{"formula": "Pt7InP2", "sg": "No. 139", "xc": "r2SCAN", "bulk modulus K [GPa]": 220}
{"formula": "Y2Mg", "sg": "Cmcm", "xc": "r2SCAN", "bulk modulus K [GPa]": 42}